DFT results

triclinic HfTa₇Nb₈C₁₆ [P-1]
functional: DFT (r2SCAN)
formation energy per atom: -0.7 eV atom⁻¹

trigonal RbScW₂O₈ [P-3m1]
functional: hybrid DFT (HSE06)
calculated E_gap: 5.7 eV

orthorhombic Cu₂ZnSnSe₂S₂ [Fmm2], native Zn interstitial (Znᵢ)
functional: r2SCAN, against HSE06's band edges
donor transition level below the conduction band minimum: 0.21 eV
energy separation between the deepest defect level and the nearest band edge: 0.21 eV

Ba2LuO4 [I4/mmm]
functional: DFT (r2SCAN)
maximum magnetic moment on an individual atom: 0.26 μB
saturation magnetization: 0.10 T
Fermi-level spin polarization magnitude: 96 %
energy by which FM order is favored over the best competing order: 7 meV per magnetic atom

rhombohedral BaCeO₃ [R-3c]
functional: r2SCAN+rVV10
remark: no self-trapped carrier was found
hole self-trapping energy: 0.00 eV

MnCrSeO6 [P21212]
functional: r2SCAN+U+rVV10
net spin moment: 0.0 Bohr magnetons per atom

hexagonal TcIr [P-6m2]
functional: DFT (r2SCAN)
modulus of rigidity (G): 210 GPa
elastic modulus: 527 GPa

rhombohedral SnV₁₆Si₇O₅₆ [R-3]
functional: hybrid DFT (HSE06)
calculated E_gap: 3.8 eV

cubic PtSnS [P2₁3]
functional: DFT (r2SCAN)
theoretical density: 9.81 g cm⁻³
energy relative to the most stable decomposition products: -97 meV/atom
energy of cohesion: 4.62 eV atom⁻¹
expt.: PtSnS (orthorhombic): density = 10.06 g/cm³ (X-ray density)

TmZr5 [P-62m], (11-22) surface
functional: DFT (r2SCAN)
surface energy: 1.8 J/m2

triclinic Mg₄HfN₄ [P-1]
functional: DFT (r2SCAN)
theoretical density: 4.83 g cm⁻³
energy relative to the most stable decomposition products: 113 meV/atom
energy of cohesion: 4.74 eV atom⁻¹

orthorhombic Ti₃MoIr [Cmcm]
functional: DFT (PBEsol)
formation energy per atom: -0.5 eV atom⁻¹

monoclinic Ta₂NbTe₆ [Cm]
functional: r2SCAN+D4
modulus of rigidity (G): 24 GPa
elastic modulus: 59 GPa

tetragonal Sr₃ZrO₅(100) slab [I4/mcm]
functional: r2SCAN+rVV10
remark: a learned potential puts a cut that couldn't be used 0.11 J/m² lower; the crystal distorts in a learned potential
CBM depth below vacuum (semi-local functional): -1.30 eV
ionisation potential from a semi-local functional: 1.94 eV

cubic Fe₃Ni₁₃ [Im-3m], elements: metals
functional: DFT (r2SCAN)
minimum anti-site pair energy: -0.04 eV

orthorhombic MgNiIr(211) slab [Imma]
functional: r2SCAN+rVV10
WF: 4.4 eV